Calculated properties

1. amorphous indium-sulfur (15 at.% In and 85 at.% S): r²SCAN+rVV10 (remark: a learned potential made the glass) harmonic specific heat at 100 K 0.305 J g⁻¹ K⁻¹, harmonic specific heat at 150 K 0.391 J g⁻¹ K⁻¹, harmonic specific heat at 200 K 0.445 J g⁻¹ K⁻¹, harmonic specific heat at 250 K 0.478 J g⁻¹ K⁻¹, harmonic specific heat at 300 K 0.500 J g⁻¹ K⁻¹, harmonic specific heat at 400 K 0.524 J g⁻¹ K⁻¹